r2SCAN with semicore states gives an O atom (bonded to 3 In at 2.07 to 2.11 Å) in amorphous In-Ga-Zn-O (In:Ga:Zn = 4:1:1) (sample 1, generated by quenching, no defect introduced) (remark: such values missed their lab check; a learned potential made the glass) a ¹⁷O C_Q of 5.06 MHz. r2SCAN meta-GGA predicts that an In atom (with a share of the trapped electrons; neighbours O at 2.16, 2.17, 2.21 and 2.25 Å; nearest metal Zn at 2.62 Å; 2.85 Å from the defect) at interstitial H (charge -1; as a hydroxyl; nearest metals Zn at 2.4 Å, Zn at 2.4 Å, Zn at 2.6 Å, In at 2.9 Å and In at 3.0 Å) in amorphous In-Ga-Zn oxide (In:Ga:Zn = 2:1:2) (remark: not checked against measurements; a learned potential made the glass; it may ionize in a larger cell; metals trap two of the electrons, and in HSE06 such forms are almost never as stable as charge +1; includes a lasting rearrangement of the glass; without the cell's charged background, about 0.2 eV higher per unit of positive charge; with the core hole its sign may differ) has an initial-state indium 1s core-electron binding energy minus its mean value in the film without defects of -0.06 eV and a ΔE_B(In 1s, initial state) with respect to the same site in the defect-free cell of -0.22 eV. HSE06 ΔSCF on r2SCAN geometries gives an O atom (neighbours Ga at 1.83 Å (which has 4 O), Ga at 1.85 Å (4 O), Ga at 2.05 Å (6 O)) in amorphous In-Ga-Zn-O (In:Ga:Zn = 1:3:6) (sample 3, generated by quenching, no defect introduced) (remark: not checked against measurements; a learned potential made the glass) an O 1s BE shift vs. mean O BE of the defect-free film of 0.46 eV. HSE06 hybrid DFT predicts that Cl on P's site in zinc-blende BP (F-43m) (charge +2) (remark: from a small supercell, whose images affect the defect strongly) has an isotropic on-site force constant of Cl of 6.4 eV/Å². r2SCAN+rVV10 predicts that the band of the O-H stretch of OH bonded to three Y (6 modes per cell) on hydroxylated bixbyite Y2O3(111), with 3.1 bridging OH per nm² (1.9 nm² cell) (remark: such values missed their lab check in r2SCAN+rVV10) has an intensity-weighted mean harmonic frequency of 3811 cm⁻¹, a Morse-estimated fundamental ν_01 of 3624 cm⁻¹ and a harmonic frequency ω of the deuterated analog (D for H) of 2774 cm⁻¹. r2SCAN meta-GGA predicts that the Σ5 (210)[001] symmetric tilt grain boundary in rutile TiO2 (remark: not checked against measurements; may depend on the cell's size; a lower structure may exist) has a W_sep of 1.20 J/m^2. ωB97M-V//r2SCAN+rVV10 predicts that Zr(NMe2)4 adsorbed on bare monoclinic ZrO2(-111) (coverage 0.75 per nm², reacted: split into ZrC6H18N3 (on O and Zr) and C2H6N (on Zr), 1 Zr-N bond opened) (remark: not checked against measurements; other products may be lower) has a reactive adsorption energy from the gas (negative if exothermic) of -4.29 eV. r2SCAN+rVV10 predicts that the removal of one surface atom as InF3(g) on HF/In2O3(111) (bixbyite phase, coverage 5.1 nm⁻², clean starting surface) (surface area of 1.78 nm² per cell) (remark: not checked against measurements; a rebuilt layer, which a real surface needn't reach; an upper bound) has a lowest removal energy found among the sites, with any ligands supplied by the surface of 5.26 eV. rev-vdW-DF2 predicts that HfNBr2(ads) → HfBr2(ads) + N(ads) on HfN(100) (Hf/N termination) has a TS Hf···N distance (bond cleavage) of 2.86 Å, a ν‡ (magnitude of the imaginary frequency, fixed slab) of 83 cm⁻¹, a transition-state net Bader charge of the adsorbate of -1.38 e and a ZPVE correction to the forward barrier height of -0.04 eV. DD-r2SCAN predicts that Be substituting for Hf (BeHf) in monoclinic HfO2 (M_tot = 0 μ_B at q = 0, M_tot = 1 μ_B at q = -1, metastable state at q = -1) (remark: it has rearranged away from the named sites; the same atoms are lower as another defect; one charge is never the lowest (negative U); one vibration describes it poorly; such values missed their lab check) has an effective phonon energy at charge 0, 0/-1 configuration coordinate of 88 meV, an electron–phonon coupling strength (Huang–Rhys factor) in charge state -1, from the geometry of charge state 0 of 130 and an effective phonon energy at charge -1, 0/-1 configuration coordinate of 32 meV. r2SCAN+rVV10 gives pyridine adsorbed on amorphous InGaZnO4 with 6.9 OH per nm² (coverage 0.86 per nm², intact) (remark: one small patch, and a learned potential made the glass; the surface is metastable, as it has a lower form; a bond of the surface opens) a slab deformation energy of 0.56 eV, a deformation energy of the adsorbate of 0.02 eV, an interaction energy of the deformed adsorbate and surface of -1.66 eV and a ΔE_c,nl on adsorption (nonlocal dispersion term) of -0.29 eV. transition-state theory on r2SCAN+rVV10 predicts that the reaction O-H* + SiMe2(NMe2)2 → O-SiMe2(NMe2)* + HNMe2 (SiMe2(NMe2)2 = bis(dimethylamino)dimethylsilane) on Cu2O(100) with 5.6×10¹⁴ cm⁻² bridging OH (copper native oxide model) (1.43 nm² slab cell, gas phase at 10 Pa) (remark: this method missed its lab check on sticking probabilities) has a log10 of the net rate per site in s⁻¹ at 150 °C, for this reaction in the absence of competing ones of -1.7, a log10 of the net rate per site in s⁻¹ at 250 °C, for this reaction in the absence of competing ones of -1.9, a log10 of the net rate per site in s⁻¹ at 350 °C, for this reaction in the absence of competing ones of -2.1 and a log10 of the net rate per site in s⁻¹ at 450 °C, for this reaction in the absence of competing ones of -2.2.